Calculated properties

## BHN(C(CH3)(NCH3))(CH3)* on Rh(111)
rev-vdW-DF2 results
remark: some starts fell apart, so it may be short-lived
length of the longest N-C bond within the adsorbed species: 1.48 Å
C-C bond length of the adsorbed species: 1.51 Å